First-principles data

Y2AsN (space group P4/mmm) was studied in optB86b-vdW (remark: doubtful: the cell and its end members may not have kept one structure), where its energy of mixing from YN and YAs in the Fm-3m structure equals 462.5 meV/atom.